First-principles data

| Formula | Symmetry | Case | Functional | Remark | Result |
|---|---|---|---|---|---|
| Fe2P-type Pt2Ge | - | - | DFT-LDA | - | near-Fermi-level density of states (DOS, window half-width ≈ 0.4 eV) 0.243 states/eV per atom |
| Nb3CN2 | P-6m2, hexagonal | N_C^{×}, periodic cell with 24 atoms | WC | - | near-Fermi-level density of states (DOS, window half-width ≈ 0.4 eV) 0.342 states/eV per atom |
| Nb2Si3C5 | Cm | - | r²SCAN+rVV10 | - | near-Fermi-level density of states (DOS, window half-width ≈ 0.4 eV) 0.469 states/eV per atom |
| ordered Hf0.5Zr0.5TaSi2 | Pmm2, orthorhombic | v_Hf^{×}, periodic cell with 32 atoms | r2SCAN meta-GGA | - | near-Fermi-level density of states (DOS, window half-width ≈ 0.4 eV) 0.494 states/eV per atom |
| HfTi3CN3 | R3m, rhombohedral | +4.5% biaxial strain in the (0001) plane | vdW-DF-cx | - | near-Fermi-level density of states (DOS, window half-width ≈ 0.4 eV) 0.369 states/eV per atom |
| Pb2Pd | I4/mcm, tetragonal | Sn_Pb, substitution level 1/16 | r2SCAN meta-GGA | - | near-Fermi-level density of states (DOS, window half-width ≈ 0.4 eV) 0.451 states/eV per atom |
| HfNbS4 | P-3m1 | neutral S vacancy (next to 3 Nb), 24-atom cell | r2SCAN meta-GGA | - | near-Fermi-level density of states (DOS, window half-width ≈ 0.4 eV) 0.283 states/eV per atom |
| rock-salt ZrN | Fm-3m | - | r2SCAN meta-GGA | doubtful: the k-mesh, or the interpolation on it, may be too coarse | near-Fermi-level density of states (DOS, window half-width ≈ 0.4 eV) 0.305 states/eV per atom |
| AlIn2P2Sb | P3m1, trigonal | Te_P (next to 1 Al and 3 In), substitution level 1/8 | r2SCAN meta-GGA | - | near-Fermi-level density of states (DOS, window half-width ≈ 0.4 eV) 0.162 states/eV per atom |
| RuHf | R-3m, rhombohedral | - | r2SCAN meta-GGA | - | near-Fermi-level density of states (DOS, window half-width ≈ 0.4 eV) 0.214 states/eV per atom |
| GaAl3N3P | P3m1 | - | BLYP | - | near-Fermi-level density of states (DOS, window half-width ≈ 0.4 eV) 0.060 states/eV per atom |
| TaTiBa2O6 | P4/mmm, tetragonal | Ti_i^{×}, periodic cell with 30 atoms | DFT (PBE) | - | near-Fermi-level density of states (DOS, window half-width ≈ 0.4 eV) 0.303 states/eV per atom |
| FeB-type hafnium monosilicide | - | - | rev-vdW-DF2 | - | near-Fermi-level density of states (DOS, window half-width ≈ 0.4 eV) 0.280 states/eV per atom |
| NiAs-type CuSn | - | Zn_Cu, substitution level 1/16 | DFT (PBEsol) | - | near-Fermi-level density of states (DOS, window half-width ≈ 0.4 eV) 0.316 states/eV per atom |
| SnSi3CGe3 | Pmm2, orthorhombic | - | GFN1-xTB (tight binding) | - | near-Fermi-level density of states (DOS, window half-width ≈ 0.4 eV) 0.143 states/eV per atom |
| Mg2Mo3O8 | P63mc | P substituting for O (next to 1 Mg and 3 Mo), 1 in 16 | DFT (PBEsol) | doubtful: the cell's symmetry or starting geometry may have kept it from a lower structure | near-Fermi-level density of states (DOS, window half-width ≈ 0.4 eV) 0.266 states/eV per atom |
| yttrium monoselenide (YSe) | Immm, orthorhombic | - | DFT (PBEsol) | - | near-Fermi-level density of states (DOS, window half-width ≈ 0.4 eV) 0.477 states/eV per atom; isotropically averaged Drude plasma energy 6.536 eV; ρ_0λ averaged over transport directions 10.32 10⁻¹⁶ Ω m² |
| Fe5Mn | P-3m1, trigonal | - | DFT-LDA | - | near-Fermi-level density of states (DOS, window half-width ≈ 0.4 eV) 1.275 states/eV per atom; spin polarization near the Fermi level 39.41 %; largest local magnetic moment (spin contribution) 2.064 μB |
| SnTiS3Te | P3m1, trigonal | P_S (site 3 of 3), (0001) biaxial strain ε_∥ = -0.5% (ordered-cell indexing), 16.7% P | r2SCAN meta-GGA | - | near-Fermi-level density of states (DOS, window half-width ≈ 0.4 eV) 0.266 states/eV per atom |
| Nb2Ta3Si2C3 | Imm2, orthorhombic | - | optB88-vdW | - | near-Fermi-level density of states (DOS, window half-width ≈ 0.4 eV) 0.515 states/eV per atom |
| ordered W0.75Mo0.25Ge0.25Si1.75 | Cm, monoclinic | v_Si^{×} (site 7 of 7), periodic cell with 36 atoms | DFT (PBEsol) | - | near-Fermi-level density of states (DOS, window half-width ≈ 0.4 eV) 0.313 states/eV per atom |
| Fe | I4/mmm | Ni substituting for Fe, under +3% of biaxial strain in the (001) plane, 12.5% Ni | DFT-LDA | - | near-Fermi-level density of states (DOS, window half-width ≈ 0.4 eV) 1.112 states/eV per atom; spin polarization near the Fermi level -11.85 %; net spin magnetization integrated over the cell 17.42 μB; largest local magnetic moment (spin contribution) 2.466 μB |
| Hf2SSe2Te | P3m1 | As substituting for S, 1 in 4 | vdW-DF-cx | - | near-Fermi-level density of states (DOS, window half-width ≈ 0.4 eV) 0.210 states/eV per atom |
| GeSb2Te4 | R-3m | neutral Te-on-Ge antisite, 28-atom cell | DFT (PBE) | doubtful: the average over energy may be far from the value at the Fermi level itself, and can even change the other way | near-Fermi-level density of states (DOS, window half-width ≈ 0.4 eV) 0.489 states/eV per atom |